Simulation summary

## BaGa2Po4 [I422]
r2SCAN results
highest zone-centre vibration of the computed cell: 203.8 cm⁻¹

## LaYLuAlO6 [R3]
r2SCAN results
highest zone-centre vibration of the computed cell: 700.3 cm⁻¹
energy of mixing from Y2LuAlO6 and La2LuAlO6 in the R-3 structure: 5.156 meV/atom

## Ga2S2Te [I4_1md]
PBEsol results
highest zone-centre vibration of the computed cell: 376.5 cm⁻¹

## Ba2ZrSnO6 [Fm-3m]
HSE06 results
highest zone-centre vibration of the computed cell: 789.5 cm⁻¹

## Al4Sb3P [P-43m]
optB88-vdW results
highest zone-centre vibration of the computed cell: 353.1 cm⁻¹

## MnZn3Te4 [P-42m], (110) biaxial strain, ε = +0.8%
PBEsol results
highest zone-centre vibration of the computed cell: 209.3 cm⁻¹
largest spin moment on one atom: 4.215 μB
energy relative to the unstrained cell: 0.942 meV/atom
mean in-plane stress, positive in tension: 0.665 GPa

## Zn4CdS2Te3 [Cm]
HSE06 results
highest zone-centre vibration of the computed cell: 299.4 cm⁻¹
energy of mixing from Cd5S2Te3 and Zn5S2Te3 in the Imm2 structure: -2.490 meV/atom

## ZnHg3Se4 [Amm2]
PET-MAD-S 1.6 (machine-learned potential) results
highest zone-centre vibration of the computed cell: 191.6 cm⁻¹
energy of mixing from HgSe and ZnSe in the P42/mnm structure: 20.44 meV/atom